Computed values

compound; case; functional; remark; result
otherwise bare AlN(10-10); reaction H* + H* → H2(g) (recombinative desorption) at two top atoms that surface each other across a trough (Al-H and N-H), 1.23 nm² slab cell; RPBE//r²SCAN+rVV10; not checked against measurements; "reaction energy ΔEr to the isolated products 1.11 eV; pre-desorption reaction energy (to adsorbed products) 1.05 eV; energy of desorption of the gaseous product 0.05 eV"
the reaction AlH2(CH3)* → AlH(CH3)* + H* on Al-terminated θ-CuAl2(001); -; r²SCAN+rVV10//rev-vdW-DF2; this method puts whole depositions too far uphill; ΔE_rxn (species adsorbed separately) 0.36 eV
clean (111) surface of copper; "reaction [C4H10O3P]* + MoCl5 → Cl* + [C4H10O3P]MoCl4* at a full inhibitor layer of butylphosphonic acid (bound by BuPO3H2 → PC4H10O3* + ½ H2; 5.4 per nm²), less one molecule per cell,, lateral cell area: 1.48 nm²"; r²SCAN+rVV10; "not checked against measurements; the reference layer relaxed to a lower form"; ΔE, separated reactants → adsorbed products -0.83 eV
dissociation of adsorbed AlH3F into adsorbed AlH3 and an adsorbed F atom on Al-terminated γ-TiAl(110); -; RPBE//rev-vdW-DF2; "this method puts whole depositions too far uphill; a bond is so stretched that an adsorbate may be little more than its pieces"; ΔE_rxn (species adsorbed separately) 0.74 eV
elementary step SiBr2* + * → SiBr* + Br* on C54-TiSi2(111) with Si termination; -; RPBE//rev-vdW-DF2; not checked against measurements; ΔE_rxn (species adsorbed separately) 0.07 eV
reaction Ni(tmeda)Cl2* + SiH3* → Ni(tmeda)Cl* + SiH3Cl* on Ni-terminated δ-Ni2Si(100) (axes b < a < c); tmeda: tetramethylethylenediamine; r²SCAN+rVV10//rev-vdW-DF2; this method puts whole depositions too far uphill; ΔE_rxn (species adsorbed separately) -0.74 eV
reaction Rh(Cp)* + H* → Rh* + CpH* on Al/Rh-terminated RhAl(110); -; optB88-vdW//rev-vdW-DF2; this method puts whole depositions too far uphill; ΔE_rxn (species adsorbed separately) 0.81 eV
F atom transfer from adsorbed SiFI to the Si-terminated CoSi2(111) surface, leaving SiI*; -; RPBE//rev-vdW-DF2; not checked against measurements; ΔE_rxn (species adsorbed separately) -0.04 eV
reaction cyclo[CH(SiCl2)CHCHCHCH]* → (Cp)* + SiCl2* on Ni/Si-terminated NiSi(010) (axes b < a < c); -; optB88-vdW//rev-vdW-DF2; not checked against measurements; ΔE_rxn (species adsorbed separately) -0.11 eV
amorphous hydrogenated silicon carbonitride (a-SiCN:H) containing 21 at.% hydrogen (Si46N32C26H28 model); reaction Si-N + H2O → Si-OH + H-N of one molecule with one Si-N bond, one typical site, r(Si–N) = 1.79 Å, CN of attacked Si = 3 N + 1 C, CN of leaving N = 3 Si, θ(Si–N–Si) = 116°, 120° from the reacting bond; r²SCAN on r²SCAN+rVV10 geometries; "the same calculation in r2SCAN+rVV10 missed its lab check on reaction energies; the glass is a bond-switching model; this glass's gap and easiest reactions may be those of defects; the attacked bond doesn't fully break"; reaction energy relative to the gas-phase molecule and the pristine glass (negative = exothermic) 0.70 eV
otherwise unpassivated Si(001)-(2×1) with Ge in the topmost layer; "reaction BH* → B* + H* (decomposition of an adsorbed fragment; the group's H moves to a surface Ge atom that is three or more bonds from its site) bridging neighbouring atoms of two dimers in one row (Ge and Ge), 2.36 nm² slab cell"; rev-vdW-DF2//r²SCAN+rVV10; "not checked against measurements; a state with two lone dangling bonds may have a lower, spin-polarized form; its electronic state is in doubt; the reference surface relaxed to a lower form; the surface rearranged as it relaxed"; ΔE_rxn 1.46 eV
a-SiO2 with 4.1 Si-CH3 groups/nm²; etch step (*O)3Si(CH3) + HF(g) → (*O)2SiF(CH3) + *OH (HF breaking the Si-O back bond), reacting Si initially has nearest neighbors O at 1.62, 1.64 and 1.67 Å and C at 1.85 Å and loses its bond to the one at 1.62 Å, 1.45 nm² cell; r²SCAN+rVV10; "not checked against measurements; may include the release of crowding strain; one patch of a glass that a learned potential made; one site of one small amorphous model"; product energy relative to the separated reactants -0.21 eV
Si(111) with one Br bonded to every outermost Si atom; etch step (*Si)3SiBr + Br(g) → (*Si)2SiBr2 + *Si• (Br• breaking the Si-Si back bond), lateral cell area of 1.15 nm²; rev-vdW-DF2//r²SCAN+rVV10; "not checked against measurements; a ligand bridges two atoms, which the equation doesn't show; its electronic state is in doubt; other bonds change too; the product isn't quite the equation's; without the halogen atom's spin-orbit coupling"; reaction energy relative to the separated reactants 1.44 eV
the reaction BHI* → BH* + I* on Mo(321); -; r²SCAN+rVV10//rev-vdW-DF2; not checked against measurements; ΔE_rxn (species adsorbed separately) -1.77 eV
reaction TaH3Cp2* → TaH3(Cp)* + (Cp)* on Si-terminated TaSi2(10-12); -; optB88-vdW//rev-vdW-DF2; "this method puts whole depositions too far uphill; the surface itself rearranges"; ΔE_rxn (species adsorbed separately) -0.94 eV
surface reaction HCOOH_ads → COOH_ads + H_ads on single-crystal Ru(10-11); -; rev-vdW-DF2; not checked against measurements; ΔE_rxn (species adsorbed separately) -0.79 eV